Crystal	Space group	System	Functional	Remark	Result
gallium monoarsenide	No. 216	Ga vacancy at the undissociated screw dislocation, Burgers vector 1/2⟨110⟩, line along ⟨110⟩, core structure: glide set, reconstructed with a double period, one defect per 16.0 Å of line	DFT-r2SCAN	not checked against measurements	transition level above the bulk valence band (+1/-1, at the core) 0.24 eV; transition level above the bulk valence band (+1/-1, in the bulk) 0.19 eV; transition level above the bulk valence band (-1/-2, in the bulk) 0.30 eV; transition level above the bulk valence band (-2/-3, in the bulk) 0.53 eV
gallium(III) antimonide	No. 216	interstitial oxygen at the 30° Shockley partial with an antimony core, Burgers vector 1/6⟨112⟩, line along ⟨110⟩, glide plane (111), core structure: glide set, with its core atoms paired along the line, one defect per 17.3 Å of line	DFT-r2SCAN	not checked against measurements	transition level above the bulk valence band (0/-2, at the core) 0.31 eV
carborundum	No. 216	Nb_Si substitutional defect in the Si core of a pure-edge Lomer dislocation, Burgers vector 1/2⟨110⟩, line along ⟨110⟩, glide plane (001), core structure: 5/7 ring, one defect per 12.3 Å of line	DFT-r2SCAN	not checked against measurements; the crystal between the cell's cores is strongly sheared	transition level above the bulk valence band (+1/0, at the core) 1.41 eV
aluminium nitride	No. 186	Si_Al at the perfect basal screw dislocation, Burgers vector 1/3⟨11-20⟩, line along ⟨11-20⟩, core structure: shuffle set, in the middle of a six-membered ring, one defect per 12.4 Å of line	DFT-r2SCAN	not checked against measurements	transition level above the bulk valence band (+1/-1, at the core) 3.44 eV
C	Fd-3m	interstitial Li at the Lomer edge dislocation, Burgers vector 1/2⟨110⟩, line along ⟨110⟩, glide plane (001), core structure: 5/7 ring, one defect per 10.1 Å of line	DFT-r2SCAN	not checked against measurements; the crystal between the cell's cores is strongly sheared	transition level above the bulk valence band (+1/0, at the core) 1.91 eV; transition level above the bulk valence band (0/-1, at the core) 2.43 eV
aluminium arsenide	No. 216	Cu interstitial at the As core of the perfect 60° dislocation, Burgers vector 1/2⟨110⟩, line along ⟨110⟩, glide plane (111), core structure: glide set, with a 5/7 ring and a single period, one defect per 16.1 Å of line	HSE06 on r2SCAN geometries	not checked against measurements; includes the potential of a charged line, which depends on the cell	transition level above the bulk valence band (+1/-1, at the core) 1.56 eV